First-principles data

| formula | symmetry | case | functional | unit-cell parameter a [Å] | lattice constant c [Å] | average bond length at the dopant site (4 nearest neighbors) [Å] | atomic volume change ΔΩ/Ω0 [%] |
|---|---|---|---|---|---|---|---|
| chalcopyrite zinc tin diphosphide | I4̄2d | substitutional Zr on the Sn site (Zr_Sn), 1 in 8 | r²SCAN | 5.654 | 11.33 | 2.527 | 0.313 |